DFT results

Formula, Space group, Method, Maximum magnitude of the atomic-sphere moment μ(Mn) [μ_B]
MnH₂Cl₄, "C2/m, no. 12", HSE06, 4.48